Computed values

| Crystal | Space group | System | Functional | Remark | Ionization potential [eV] | lab value |
|---|---|---|---|---|---|---|
| InGaMgO$_4$ | R3m | (11$\bar{2}$0) slab, film thickness 5.0 Å | DFT-r2SCAN | - | 6.03 | - |
| cinnabar (HgS) | P3221 | (10-10) surface, 4.8 Å film | DFT (LDA) | doubtful: a label or description may not fit the structure that was computed | 6.21 | HgS (phase not stated): ionisation energy = 5.9 eV (photoelectric threshold) |
| ZrPtS$_2$Se$_2$ | - | 2D sheet | WC | doubtful | 5.83 | - |
| SnSiGe2 | R3m | (11-20) surface, 4.1 Å film, hydrogen-capped | WC | - | 4.93 | - |
| WSSe | - | 2D sheet | DFT-HSE06 | doubtful | 5.53 | - |
| rhombohedral LiNbO$_3$ | R3c | (11$\bar{2}$0) slab, film thickness 10.1 Å | DFT (LDA) | - | 7.29 | - |
| Al$_3$PAsSb | Imm2 | (010) slab, film thickness 8.2 Å | DFT-HSE06 | - | 5.41 | - |
| Sc$_2$GaN$_3$ | P$\bar{3}$m1 | (10$\bar{1}$0) slab, film thickness 10.9 Å | DFT (LDA) | - | 4.67 | - |
| HfSSe | P3m1 | sheet, 1 layer | DFT (LDA) | - | 5.89 | - |
| Ca$_2$PbF$_6$ | P$\bar{3}$m1 | (10$\bar{1}$0) slab, film thickness 3.5 Å | PBE0@PBE | - | 9.12 | - |
| CaMg$_2$Bi$_2$ | P$\bar{3}$m1 | (0001) slab, film thickness 15.2 Å | DFT-PBE | - | 3.80 | - |
| ordered Sn$_{0.5}$Ge$_{0.5}$O$_2$ | Cmmm | (100) slab, film thickness 12.9 Å | HSE06@PBE | - | 9.34 | - |
| AgNO$_2$ | Imm2 | 2D sheet, 1-layer | PBE+D3(BJ) | - | 6.34 | - |
| tetragonal YOF | P4/nmm | (100) surface, 3.8 Å film | DFT (LDA) | - | 6.00 | - |
| AgAlSSe | Cc | (010) surface, 12.5 Å film | DFT-PBE | - | 5.77 | - |
| GeSi$_5$ | P3m1 | (11$\bar{2}$0) slab, 5.8-Å-thick slab passivated with hydrogen | HSE06@PBE | - | 5.21 | - |